Within r²SCAN, Sn GB diffusion in bcc Mo (along the Σ3(111)[1-10] STGB) (remark: this method missed its lab check) is found to have an energy of the substitutional Sn above the most stable state of Sn there of 0.00 eV, an energy of the pair of substitutional Sn and a vacancy on Mo sites above the most stable state of Sn there of 1.05 eV and an energy of the Sn interstitial or interstitialcy above the most stable state of Sn there of 1.11 eV.